First-principles data

[harmonic transition-state theory on r2SCAN+rVV10//rev-vdW-DF2] reaction MoHCp(CO)3* + H* → MoH(CO)3* + CpH* on Mo(110) (remark: the same calculation in rev-vdW-DF2 missed its lab check on barriers; only an estimate, as no saddle converged; further bonds break past the saddle): log10 k_fwd (s⁻¹ per site, unit coverages) at 200 °C = -23.0, log10 k_fwd (s⁻¹ per site, unit coverages) at 300 °C = -16.5, log10 k_fwd (s⁻¹ per site, unit coverages) at 400 °C = -12.0, log10 of the reverse reaction rate per site in s⁻¹ at unit coverages and 300 °C = -13.7
[transition-state theory on r2SCAN+rVV10] bare W(110), HfCl4 adsorbed on a full inhibitor layer of iodoethane (bound by EtI → C2H4* + I* + ½ H2; 2.7 per nm²), less one molecule per cell,, 1.48 nm² cell (remark: not checked against measurements; the inhibitors move aside, over an unknown barrier; the reference layer relaxed to a lower form; with estimated vibrations): Arrhenius activation energy of molecular desorption at 250 °C = 1.90 eV, base-10 logarithm of the Arrhenius A factor for non-dissociative desorption in s⁻¹ at 250 °C = 17.8, lg(k_des/s⁻¹), molecular desorption, T = 150 °C = -4.8, lg(k_des/s⁻¹), molecular desorption, T = 250 °C = -0.5, lg(k_des/s⁻¹), molecular desorption, T = 350 °C = 2.4
[r2SCAN-D4/SMD//B3LYP-D4] reaction of Si(NH₂)(OH)₂-NH₂ (SiN cluster model) with liquid water to break the Si-N bond, 3 additional explicit water molecules, pure water, associative mechanism (remark: this method missed its lab check; ωB97M-V's Si-N barriers are far below those from measured etch rates): largest free energy barrier at 25 °C measured from the reactants or any preceding minimum = 45.0 kJ/mol, log10 of the Eyring rate constant per bond (s⁻¹) in pure water at 25 °C = 4.9
[DFT-r2SCAN] 4H-SiC (P6₃mc, #186), interstitial F complexed with P substituting for C (Fᵢ–P_C), 4H polytype, charge 0, on the C site with 4 Si at 1.88 to 1.90 Å, atom: F with 3 Si at 1.88 to 2.01 Å, 1 P at 2.25 Å and 5 C at 2.28 to 2.34 Å, part of the defect: QTAIM atomic charge of F in the ground state = -0.96 e
[r2SCAN+rVV10] atomic N adsorbed on bare α-Al2O3(0001), coverage 0.73 per nm²: E_def(surface) = 0.82 eV, interaction energy (E_int) of the distorted fragments, adsorbate and surface = -1.81 eV, nonlocal correlation contribution to the adsorption energy (dispersion) = -0.09 eV, change in zero-point vibrational energy on adsorption = 0.08 eV, highest harmonic ν̃ of the adsorbate = 867 cm^-1
[DFT-PBEsol] ZrO₂:Sn (6.25 cat%) in the monoclinic P21/c phase, stress-free, Zr₃₀Sn₂O₆₄ SQS supercell, one configuration (remark: not checked against measurements): ΔE vs. Pca2_1 = -47.5 meV per formula unit
[PBE0-D3(BJ)//ωB97X-D3(BJ)] gas-phase silylation Pt(acac)2 + SiH4 → Pt(SiH3)(acac) + Hacac, Hacac: acetylacetone (enol), acac: acetylacetonate (remark: not checked against measurements; a far lower saddle may exist): TS enthalpy at 298 K relative to separated reactants (singlet pathway, step 1 of 2) = 105.0 kJ/mol
[RPBE + a wind-force scattering model] Rh (Fm3̄m, #225), jump of one solute Si atom into a neighboring Rh vacancy, 2.69 Å hop along (0, 0.5, 0.5) in fractional coordinates (remark: the same calculation in r2SCAN missed its lab check; its sign is often wrong in transition metals): electromigration wind-force coefficient K, Z*_wind × ρ, with j parallel to the jump vector (negative = force in the direction of electron flow) = 70 μΩ·cm
[r2SCAN + T-matrix and Boltzmann transport] monoclinic ZrO₂, H substituting for O (H_O), threefold-coordinated O site, +1 charge state, free-carrier scattering neglected, defect concentration 1×10²⁰ cm⁻³ (remark: this method missed its lab check on dopants that give free carriers; the defect's scattering is probably a little low; the host's anharmonic force constants fit less well than usual): average rate of phonon scattering by defects at 1.5 THz = 0.65 ns⁻¹, average rate of phonon scattering by defects at 2 THz = 2.1 ns⁻¹, average rate of phonon scattering by defects at 3 THz = 14 ns⁻¹, average rate of phonon scattering by defects at 4 THz = 39 ns⁻¹, average rate of phonon scattering by defects at 6 THz = 50 ns⁻¹, average rate of phonon scattering by defects at 8 THz = 66 ns⁻¹
[DFT-HSE06] β-Ga₂O₃ (C2/m, #12), Na substituting for Ga (Na_Ga), charge -1, spin 1/2, on the Ga site with 6 O at a mean 2.00 Å, about C1 symmetry, nucleus: Ga with 4 O at 1.83 to 1.85 Å, 3.16 Å from the atom with the most spin (remark: the isotropic part lacks core polarization): ⁶⁹Ga isotropic hyperfine coupling = -6.71 MHz, b(⁶⁹Ga) (axial hf term, A∥ = a + 2b) = 0.39 MHz
[r2SCAN+rVV10 on r2SCAN geometries] an extra Mg atom in amorphous SiO2 with one OH group to six Si, Fermi level at mid-gap (remark: not checked against measurements; the glass is a bond-switching model): lowest-energy charge state = 2 e
[ωB97M-V//ωB97X-D3(BJ)] gaseous AlOCl2⁺, rearranged, cation of: dichlorooxoaluminium: ground-state multiplicity = 1
[PBEsol ΔSCF on r2SCAN+rVV10 geometries] amorphous SiO2 with 4.1 OH per nm², O atom (in a molecule with no bond to the surface; bonded to C; accepting 2 H bonds from O) of intact adsorbed benzaldehyde, coverage 0.69 per nm² (remark: its lab check passed, but had no case like this; one small patch, and a learned potential made the glass; the surface is metastable, as it has a lower form; at best metastable, as a reacted form is lower): O 1s XPS binding energy referred to the vacuum level of the surface before adsorption and calibrated to a single measured peak = 538.09 eV, O 1s chemical shift referenced to the substrate's own O 1s line = -0.07 eV
[harmonic transition-state theory on rev-vdW-DF2] reaction IrO(EtCp)* → Ir(EtCp)* + O* on Ir(111) (remark: this method missed its lab check on barriers): base-10 logarithm of the forward reaction rate constant in s⁻¹ at 200 °C = 8.4, base-10 logarithm of the forward reaction rate constant in s⁻¹ at 300 °C = 9.4, base-10 logarithm of the forward reaction rate constant in s⁻¹ at 400 °C = 10.1, log10 of the reverse reaction rate per site in s⁻¹ at unit coverages and 300 °C = 6.2
[ωB97M-V/SMD//B3LYP-D4] Si-O bond breaking by HF₂⁻(aq) in SiO₂ modeled as a SiF₃-OSiF₃ cluster, explicit solvation by 3 further H2O, 1 mol dm⁻³ etchant, by an associative mechanism (remark: this method missed its lab check): Gibbs energy of the fourth transition state relative to the separated reactants (Si-F forms and H transfer, 25 °C) = -33.5 kJ/mol, ΔG(separated reactants → adduct Int4) at 25 °C = -61.1 kJ/mol, Gibbs energy of the fifth transition state relative to the separated reactants (Si-O breaks and H transfer, 25 °C) = -47.8 kJ/mol, free energy of the product complex with respect to the isolated reactants at 25 °C = -74.8 kJ/mol
[DFT-r2SCAN] polar orthorhombic (Pca21) ZrO₂ with Sc on 6.25% of the cation sites and compensating vacancies on 1.56% of the O sites, (111) film, ε_xx = ε_yy = 0%, single SQS cell (Zr₃₀Sc₂O₆₃) (remark: not checked against measurements): mean static dielectric constant at fixed strain = 25.6, out-of-plane static dielectric constant at fixed strain = 25.2, average high-frequency dielectric constant ε_∞ = 4.98, static dielectric tensor component ε_11 at fixed strain, with 1 along the long axis a = 21.6, low-frequency dielectric constant along [010], clamped cell = 27.1, static dielectric constant along the polar c axis at fixed strain = 28.3
[ωB97M-V//ωB97X-D3(BJ)] the gas-phase dissociative electron attachment e⁻ + c-C5HF7 → C5F7 (SMILES FC1=[C]C(F)(F)C(F)(F)C1(F)F) + H⁻, parent molecule: 1,3,3,4,4,5,5-heptafluorocyclopentene (remark: not checked against measurements): E_th (thermochemical, 0 K) = 4.37 eV
[DD-PBE0 on HSE06 geometries] c-Si, interstitial Ge (Geᵢ), charge +1, spin 1/2, about C3v symmetry, nucleus: Si with 4 Si at 2.35 to 2.41 Å, 2.97 Å from the atom with the most spin, mean of 3 alike (remark: this charge is never the stable one; probably depends on the cell's size): spin density integrated over the atom's Voronoi cell = 0.017 electrons
[ωB97M-V//ωB97X-D3(BJ)] gaseous As, name: arsenic atom (remark: not checked against measurements; an atom's spin-orbit lowering may be too small): adiabatic ionisation potential (AIP) = 9.61 eV
[dielectric-dependent range-separated hybrid r2SCAN] Cr_W–V_S complex in free-standing monolayer 2H-WS₂ (remark: such values missed their lab check): (+1/0) CTL above the VBM = 0.30 eV, donor ionization energy (+1/0) = 2.63 eV, (+1/0) transition level referenced to vacuum = -6.13 eV, acceptor ionization energy (0/-1) = 1.43 eV, (0/-1) CTL below the CBM = 1.50 eV, (0/-1) transition level referenced to vacuum = -5.00 eV
[r2SCAN + spin-orbit coupling] CaNiGe (P4/nmm, #129), r2SCAN-relaxed structure: Sharvin conductance per unit area through the (001) plane = 0.335 ×10¹⁵ S/m², Sharvin conductance per unit area through the (100) plane = 0.704 ×10¹⁵ S/m², Sharvin conductance per unit area through the (110) plane = 0.715 ×10¹⁵ S/m², Sharvin conductance per unit area through the (101) plane = 0.632 ×10¹⁵ S/m², Sharvin conductance per unit area through the (111) plane = 0.669 ×10¹⁵ S/m²
[r2SCAN+rVV10] surface-fluorinated (1̄11)-oriented monoclinic HfO₂ (fluorine areal density 18.3 nm⁻²), Hf atom (in HfI3; bonded to 3 I, and to 3 F of the surface) of reacted HfI4 (split into HfI3 (on F) and I (on Hf)), surface coverage 0.76 nm⁻² (remark: the surface is metastable, as it has a lower form; other products may be lower): d_Hf-I = 2.69 Å, distance from Hf to the nearest surface F atom = 2.15 Å, max. Hf-F bond length (adsorbate-substrate) = 2.25 Å, Δz above the uppermost heavy atom of the adsorbate-free surface = 1.3 Å
[DFT-r2SCAN] underdense amorphous InGaZnO₄ of density 4.75 g/cm³, O atom (bonded to 2 Ga and 1 Zn; 3.91 Å from the defect) at interstitial H (charge -1; as H on metal; nearest metals Ga at 1.6 Å, In at 2.6 Å, Zn at 2.7 Å, In at 3.4 Å and Ga at 3.6 Å) (remark: not checked against measurements; a learned potential made the glass; usually not the lowest form at this charge; without the cell's charged background, about 0.2 eV higher per unit of positive charge; with the core hole its sign may differ): initial-state contribution to the O 1s binding energy shift from the average over O atoms in the defect-free film = 0.36 eV, initial-state O 1s core-level shift (CLS) from the same atom's binding energy in the pristine structure = 0.13 eV
[DFT (LDA)] SrTiO₃ (perovskite, 8 f.u. cell, 2 La in place of Sr, 2 Sc in place of Ti), single SQS, fully relaxed, space group Cc, pseudocubic a ≤ b ≤ c (remark: the same calculation in r2SCAN+rVV10 missed its lab check; the cell is polar, so this may be a frozen ferroelectric's response; its symmetry isn't settled; omits the quantum motion that keeps real SrTiO3 non-polar): a-axis soft-mode frequency = 141 cm^-1, soft-mode frequency ω_s in the b direction = 141 cm^-1, soft-mode frequency along the c axis = 58 cm^-1, fraction of the a-axis ionic permittivity due to the soft mode = 0.18, proportion of the ionic dielectric response along b arising from the soft phonon = 0.18, soft-mode fraction of the ionic dielectric constant along c = 0.12